Simulation summary

Compound	Space group	System	Method	Remark	Result	measured
potassium oxide KO	C2/m, monoclinic	-	DFT-r2SCAN	-	average distance from the K site to its 5 nearest neighbors 2.659 Å	-
intermetallic Ir$_2$PtNi	I$\bar{4}$m2, tetragonal	-	DFT-HSE06	-	calculated bandgap 0.00 eV	-
HfGe3O8	P2/m	-	DFT-PBEsol	-	lowest ω$_{opt}$(Γ) (< 0 if imaginary) 109.1 1/cm; direction-averaged lattice contribution to the thermal conductivity at 300 K 18.61 W m-1 K-1; κ$_l$,avg (300 K, no isotope scattering) 18.96 W m-1 K-1	-
ordered BeZn$_2$STe$_{0.5}$Se$_{1.5}$	C2, monoclinic	-	PET-MAD-S 1.6 (machine-learned potential)	-	average volume per atom 20.6 Å3/atom	-
intermetallic TiTaNb$_6$	Amm2, orthorhombic	-	r2SCAN+SOC	-	near-Fermi-level density of states (DOS, window half-width ≈ 0.2 eV) 1.405 states/eV per atom	-
intermetallic Lu$_3$Zn$_2$Ga	P4/mmm, tetragonal	-	DFT-PBEsol	-	calculated bandgap 0.00 eV	-
ordered Ba$_{0.25}$Sr$_{0.75}$BrI	I4mm, tetragonal	-	PET-OMat-S (machine-learned potential)	-	E$_{form}$ -2.05 eV per atom	-
copper indium oxide CuInO$_2$	Pna2$_1$, orthorhombic	-	DFT-PBEsol	-	density 6.217 g/cc; average distance from each atom to its closest neighbor 1.925 Å; lattice constant a 6.041 Å; b-axis length 6.665 Å; length of lattice vector c 5.582 Å; average distance from the In site to its 4 nearest neighbors 2.095 Å	-
strontium cadmium antimonide Sr$_2$CdSb$_2$	Cmc2$_1$, orthorhombic	-1% strain applied along the [001] axis	DFT-PBEsol	without LO-TO splitting	highest-frequency Γ mode without LO–TO splitting 156 1/cm	-
SrSnSO6	P312	-	DFT-r2SCAN	without LO-TO splitting	highest-frequency Γ mode without LO–TO splitting 748 1/cm	-
ordered Ga$_{0.5}$Al$_{0.5}$SbS$_3$	R3m, rhombohedral	-	rVV10	-	average volume per atom 22.2 Å3/atom	-
Hg3Zn2Te5	I-4m2	-1.2% uniaxial strain along [001]	DFT-r2SCAN	-	average strain perpendicular to the loading direction 0.472 %	-
Rb$_2$HfCl$_2$I$_4$	C2/m, monoclinic	+1% strain applied along the [100] axis	LAK	-	calculated lowest direct bandgap 2.866 eV	-
kesterite Cu$_2$CdSnS$_4$	-	-	DFT-HSE06	-	calculated lowest direct bandgap 0.972 eV	Cu2CdSnS4 (tetragonal, I-42m): band gap 1.38 eV
intermetallic Hf$_2$ZrIr$_6$Pt$_3$	C2/m, monoclinic	(001)-plane biaxial strain: -1.5%	PET-OMat-S (machine-learned potential)	-	average volume per atom 15.5 Å3/atom	-
ZrOsGe	P-62m	-	DFT-HSE06	-	E$_{form}$ -0.75 eV per atom	-
ordered Ta$_{0.5}$Nb$_{0.5}$Co$_3$Al$_2$	I4/mmm, tetragonal	(001)-plane biaxial strain: -0.75%	DFT-r2SCAN	-	average volume per atom 12.0 Å3/atom	-
yttrium lutetium vanadium oxide YLuV$_2$O$_8$	I$\bar{4}$m2, tetragonal	-	DFT-HSE06	-	average volume per atom 13.0 Å3/atom	-
intermetallic TiCrMo	Imma, orthorhombic	-	MACE-MPA-0 (machine-learned potential)	-	bulk modulus B 179 GPa	-
intermetallic Zr$_2$MoCu	P4/mmm, tetragonal	at the lattice parameters of Zr$_2$MoAu	WC	-	near-Fermi-level density of states (DOS, window half-width ≈ 0.2 eV) 0.989 states/eV per atom; Fermi velocity averaged over the Fermi surface 3.421 10⁵ m/s	-
K$_3$H$_2$F	Immm, orthorhombic	-	DFT-HSE06	-	average electron effective mass 0.66 m_e	-
intermetallic ScTiAl$_6$	Fm$\bar{3}$m, cubic	-	DFT-HSE06	-	near-Fermi-level density of states (DOS, window half-width ≈ 0.4 eV) 0.326 states/eV per atom	-
Mg2HgO3	R-3m	-	DFT-PBEsol	-	E$_{form}$ -1.96 eV per atom	-
ordered Hg$_{0.2}$Zn$_{0.8}$Se$_{0.8}$Te$_{0.2}$	Imm2, orthorhombic	-	PET-OMAD-S (machine-learned potential)	-	lowest ω$_{opt}$(Γ) (< 0 if imaginary) 27.54 1/cm	-